CsCu2MoBr8 [C2/m, monoclinic] was studied in r2SCAN+U+rVV10, where its states at the Fermi level per eV per atom of its element (Cu 3d) equals 0.56, its states at the Fermi level per eV per atom of its element (Mo 4d) equals 0.20 and its states at the Fermi level per eV per atom of its element (Br 4p) equals 0.20.

Within r²SCAN, TbRu2CP [Cmcm, orthorhombic] is found to have an interband ε2 (0.5 eV) of 38, an interband ε2 (0.75 eV) of 28, an interband ε2 (1 eV) of 30, an interband ε2 (1.25 eV) of 28, an interband ε2 (1.5 eV) of 25 and an interband ε2 (2 eV) of 18.

Ni3Fe2Sb(PO4)6 [R3, rhombohedral] was studied in r2SCAN+U, where its magnetic moment equals 0.14 μB/atom.

Gd3Mg3CuAl2 [P-62m, hexagonal] was studied in r²SCAN, where its magnetic moment equals 0.00 μB/atom.

Sc6IrPd5 [Cmmm, orthorhombic] was studied in r²SCAN, where its reflectance (450 nm) equals 25 %, its reflectance (550 nm) equals 41 %, its reflectance (633 nm) equals 55 % and its reflectance (650 nm) equals 58 %.

LiAgCo2F8 [Cmmm, orthorhombic] was studied in HSE, where its computed least direct gap equals 0.90 eV.

Within r²SCAN, Ti6MoAl3 [P2_1/m, monoclinic] is found to have a volume of 16.4 Å³/atom.

Within r2SCAN+rVV10, La3PSe2 [C2/c] is found to have a volume of 27.9 Å³/atom.

Within r2SCAN+U, YIG (Y3Fe5O12) [Ia-3d, cubic] is found to have an other spins edge below the valence band top of 0.11 eV and an other spins edge above the conduction band bottom of 0.60 eV.

V2NiGa [P4/mmm, tetragonal] was studied in r²SCAN, where its volume equals 12.8 Å³/atom.

Y2GeBr2 [P-3m1, trigonal] was studied in r2SCAN+rVV10, where its energy above hull equals 0.0 meV/atom, its cohesive energy equals 4.84 eV/atom and its density equals 4.73 g/cm³.

CoGeAsO6 [C2/c, monoclinic] was studied in r2SCAN+U, where its electrons per atom (filled shells, Co 3d) equals 6.8, its band centre from the valence band top (filled shells, Co 3d) equals -4.90 eV, its electrons per atom (filled shells, Ge 4s) equals 0.6, its band centre from the valence band top (filled shells, Ge 4s) equals -7.86 eV, its electrons per atom (filled shells, Ge 4p) equals 0.9 and its band centre from the valence band top (filled shells, Ge 4p) equals -4.84 eV.